Computed values

compound, case, method, remark, result
an isolated pair of neutral Ne and Ca atoms, "lowest electronic state found, classical scattering by the repulsive part of the potential, by centre-of-mass energy", scalar-relativistic MP2, not checked against measurements, momentum transfer cross-section σ_mt at a collision energy of 100 eV 2.63 Å²; momentum transfer cross-section σ_mt at a collision energy of 300 eV 1.39 Å²; momentum transfer cross-section σ_mt at a collision energy of 1000 eV 0.653 Å²; momentum transfer cross-section σ_mt at a collision energy of 3000 eV 0.265 Å²
an isolated pair of neutral Ca and Xe atoms, "lowest electronic state found, classical scattering by the repulsive part of the potential, by centre-of-mass energy", scalar-relativistic Hartree-Fock, not checked against measurements, momentum transfer cross-section σ_mt at a collision energy of 100 eV 5.50 Å²; momentum transfer cross-section σ_mt at a collision energy of 300 eV 3.11 Å²; momentum transfer cross-section σ_mt at a collision energy of 1000 eV 1.50 Å²; momentum transfer cross-section σ_mt at a collision energy of 3000 eV 0.737 Å²
isolated neutral Kr–Te diatomic system, "lowest state found, classical two-body scattering using the repulsive portion of V(R), COM collision energy", scalar-relativistic MP2, not checked against measurements, momentum transfer cross-section σ_mt at a collision energy of 100 eV 5.46 Å²; momentum transfer cross-section σ_mt at a collision energy of 300 eV 3.35 Å²; momentum transfer cross-section σ_mt at a collision energy of 1000 eV 1.83 Å²; momentum transfer cross-section σ_mt at a collision energy of 3000 eV 0.956 Å²
isolated neutral Kr–Rb diatomic system, "lowest state found, classical two-body scattering using the repulsive portion of V(R), COM collision energy", scalar-relativistic Hartree-Fock, not checked against measurements, momentum transfer cross-section σ_mt at a collision energy of 100 eV 5.45 Å²; momentum transfer cross-section σ_mt at a collision energy of 300 eV 3.07 Å²; momentum transfer cross-section σ_mt at a collision energy of 1000 eV 1.54 Å²; momentum transfer cross-section σ_mt at a collision energy of 3000 eV 0.804 Å²
isolated neutral Ge–Sn diatomic system, "lowest state found, classical two-body scattering using the repulsive portion of V(R), COM collision energy", scalar-relativistic CCSD(T), not checked against measurements, momentum transfer cross-section σ_mt at a collision energy of 100 eV 4.49 Å²; momentum transfer cross-section σ_mt at a collision energy of 300 eV 2.92 Å²
an isolated pair of neutral B and Al atoms, "lowest electronic state found, classical scattering by the repulsive part of the potential, by centre-of-mass energy", scalar-relativistic Hartree-Fock, not checked against measurements, momentum transfer cross-section σ_mt at a collision energy of 100 eV 1.72 Å²; momentum transfer cross-section σ_mt at a collision energy of 300 eV 0.815 Å²; momentum transfer cross-section σ_mt at a collision energy of 1000 eV 0.320 Å²; momentum transfer cross-section σ_mt at a collision energy of 3000 eV 0.105 Å²
isolated neutral Si–Mn diatomic system, "lowest state found, classical two-body scattering using the repulsive portion of V(R), COM collision energy", scalar-relativistic MP2, "not checked against measurements; less sure, as one determinant describes the pair poorly", momentum transfer cross-section σ_mt at a collision energy of 100 eV 2.93 Å²; momentum transfer cross-section σ_mt at a collision energy of 300 eV 1.77 Å²; momentum transfer cross-section σ_mt at a collision energy of 1000 eV 0.833 Å²; momentum transfer cross-section σ_mt at a collision energy of 3000 eV 0.377 Å²
isolated neutral P–Hf diatomic system, "lowest state found, classical two-body scattering using the repulsive portion of V(R), COM collision energy", scalar-relativistic CCSD(T), "not checked against measurements; less sure, as one determinant describes the pair poorly", momentum transfer cross-section σ_mt at a collision energy of 100 eV 3.99 Å²; momentum transfer cross-section σ_mt at a collision energy of 300 eV 2.45 Å²; momentum transfer cross-section σ_mt at a collision energy of 1000 eV 1.27 Å²
isolated neutral P–Sb diatomic system, "lowest state found, classical two-body scattering using the repulsive portion of V(R), COM collision energy", scalar-relativistic MP2, not checked against measurements, momentum transfer cross-section σ_mt at a collision energy of 100 eV 4.16 Å²; momentum transfer cross-section σ_mt at a collision energy of 300 eV 2.47 Å²; momentum transfer cross-section σ_mt at a collision energy of 1000 eV 1.29 Å²
isolated neutral Be–Kr diatomic system, "lowest state found, classical two-body scattering using the repulsive portion of V(R), COM collision energy", scalar-relativistic MP2, not checked against measurements, momentum transfer cross-section σ_mt at a collision energy of 100 eV 2.37 Å²; momentum transfer cross-section σ_mt at a collision energy of 300 eV 1.17 Å²; momentum transfer cross-section σ_mt at a collision energy of 1000 eV 0.494 Å²; momentum transfer cross-section σ_mt at a collision energy of 3000 eV 0.187 Å²
isolated neutral Ti–Cs diatomic system, "lowest state found, classical two-body scattering using the repulsive portion of V(R), COM collision energy", scalar-relativistic r²SCAN, not checked against measurements, momentum transfer cross-section σ_mt at a collision energy of 100 eV 4.89 Å²; momentum transfer cross-section σ_mt at a collision energy of 300 eV 2.95 Å²; momentum transfer cross-section σ_mt at a collision energy of 1000 eV 1.49 Å²; momentum transfer cross-section σ_mt at a collision energy of 3000 eV 0.765 Å²
isolated neutral Be–Se diatomic system, "lowest state found, classical two-body scattering using the repulsive portion of V(R), COM collision energy", scalar-relativistic Hartree-Fock, not checked against measurements, momentum transfer cross-section σ_mt at a collision energy of 100 eV 2.08 Å²; momentum transfer cross-section σ_mt at a collision energy of 300 eV 1.06 Å²; momentum transfer cross-section σ_mt at a collision energy of 1000 eV 0.459 Å²; momentum transfer cross-section σ_mt at a collision energy of 3000 eV 0.175 Å²
an isolated pair of neutral Cu and Pd atoms, "lowest electronic state found, classical scattering by the repulsive part of the potential, by centre-of-mass energy", scalar-relativistic Hartree-Fock, not checked against measurements, momentum transfer cross-section σ_mt at a collision energy of 100 eV 4.15 Å²; momentum transfer cross-section σ_mt at a collision energy of 300 eV 2.59 Å²; momentum transfer cross-section σ_mt at a collision energy of 1000 eV 1.42 Å²; momentum transfer cross-section σ_mt at a collision energy of 3000 eV 0.780 Å²
isolated neutral Ga–Pb diatomic system, "lowest state found, classical two-body scattering using the repulsive portion of V(R), COM collision energy", scalar-relativistic Hartree-Fock, not checked against measurements, momentum transfer cross-section σ_mt at a collision energy of 100 eV 4.91 Å²; momentum transfer cross-section σ_mt at a collision energy of 300 eV 3.19 Å²; momentum transfer cross-section σ_mt at a collision energy of 1000 eV 1.80 Å²; momentum transfer cross-section σ_mt at a collision energy of 3000 eV 0.992 Å²
isolated neutral K–Rh diatomic system, "lowest state found, classical two-body scattering using the repulsive portion of V(R), COM collision energy", scalar-relativistic ωB97M-V, not checked against measurements, momentum transfer cross-section σ_mt at a collision energy of 100 eV 3.82 Å²; momentum transfer cross-section σ_mt at a collision energy of 300 eV 2.40 Å²; momentum transfer cross-section σ_mt at a collision energy of 1000 eV 1.31 Å²; momentum transfer cross-section σ_mt at a collision energy of 3000 eV 0.647 Å²
isolated neutral Sc–Hg diatomic system, "lowest state found, classical two-body scattering using the repulsive portion of V(R), COM collision energy", scalar-relativistic MP2, not checked against measurements, momentum transfer cross-section σ_mt at a collision energy of 100 eV 4.65 Å²
an isolated pair of neutral Se and Br atoms, "lowest electronic state found, classical scattering by the repulsive part of the potential, by centre-of-mass energy", scalar-relativistic CCSD(T), not checked against measurements, momentum transfer cross-section σ_mt at a collision energy of 100 eV 4.36 Å²; momentum transfer cross-section σ_mt at a collision energy of 300 eV 2.65 Å²; momentum transfer cross-section σ_mt at a collision energy of 1000 eV 1.43 Å²
isolated neutral V–Au diatomic system, "lowest state found, classical two-body scattering using the repulsive portion of V(R), COM collision energy", scalar-relativistic r²SCAN, not checked against measurements, momentum transfer cross-section σ_mt at a collision energy of 100 eV 4.32 Å²; momentum transfer cross-section σ_mt at a collision energy of 300 eV 2.77 Å²; momentum transfer cross-section σ_mt at a collision energy of 1000 eV 1.58 Å²; momentum transfer cross-section σ_mt at a collision energy of 3000 eV 0.857 Å²
isolated neutral Ru–Pt diatomic system, "lowest state found, classical two-body scattering using the repulsive portion of V(R), COM collision energy", scalar-relativistic CCSD(T), not checked against measurements, momentum transfer cross-section σ_mt at a collision energy of 100 eV 4.98 Å²
an isolated pair of neutral Tc and Sn atoms, "lowest electronic state found, classical scattering by the repulsive part of the potential, by centre-of-mass energy", scalar-relativistic MP2, "not checked against measurements; less sure, as one determinant describes the pair poorly", momentum transfer cross-section σ_mt at a collision energy of 100 eV 5.29 Å²
isolated neutral Ni–Lu diatomic system, "lowest state found, classical two-body scattering using the repulsive portion of V(R), COM collision energy", scalar-relativistic MP2, "not checked against measurements; less sure, as one determinant describes the pair poorly; far from CCSD(T), as second order isn't enough", momentum transfer cross-section σ_mt at a collision energy of 100 eV 3.88 Å²; momentum transfer cross-section σ_mt at a collision energy of 300 eV 2.58 Å²
isolated neutral Li–Ne diatomic system, "lowest state found, classical two-body scattering using the repulsive portion of V(R), COM collision energy", scalar-relativistic r²SCAN, not checked against measurements, momentum transfer cross-section σ_mt at a collision energy of 100 eV 1.17 Å²; momentum transfer cross-section σ_mt at a collision energy of 300 eV 0.467 Å²; momentum transfer cross-section σ_mt at a collision energy of 1000 eV 0.150 Å²; momentum transfer cross-section σ_mt at a collision energy of 3000 eV 0.0455 Å²
isolated neutral Sc–Os diatomic system, "lowest state found, classical two-body scattering using the repulsive portion of V(R), COM collision energy", scalar-relativistic CCSD(T), not checked against measurements, momentum transfer cross-section σ_mt at a collision energy of 100 eV 3.97 Å²; momentum transfer cross-section σ_mt at a collision energy of 300 eV 2.61 Å²; momentum transfer cross-section σ_mt at a collision energy of 1000 eV 1.50 Å²
isolated neutral Ne–Pt diatomic system, "lowest state found, classical two-body scattering using the repulsive portion of V(R), COM collision energy", scalar-relativistic r²SCAN, not checked against measurements, momentum transfer cross-section σ_mt at a collision energy of 100 eV 3.41 Å²; momentum transfer cross-section σ_mt at a collision energy of 300 eV 2.09 Å²; momentum transfer cross-section σ_mt at a collision energy of 1000 eV 1.09 Å²; momentum transfer cross-section σ_mt at a collision energy of 3000 eV 0.540 Å²